Formula & Case & Functional & Remark & Initial-state Ga 1s binding-energy shift (relative to its element's mean in the defect-free film) [eV] & Initial-state Ga 1s binding-energy shift (relative to the same atom without the defect) [eV] \\
\hline
amorphous InGaZnO4 of low density (5.24 g/cm³) & Ga atom (bonded to 4 O; 3.76 Å from the defect) at interstitial H (charge -1; as H on metal; nearest metals Zn at 1.8 Å, In at 1.9 Å, In at 2.8 Å, Ga at 2.8 Å and In at 3.1 Å) & r²SCAN & not checked against measurements; a learned potential made the glass; usually not the lowest form at this charge; without the cell's charged background, about 0.2 eV higher per unit of positive charge; with the core hole its sign may differ & -0.03 & 0.11 \\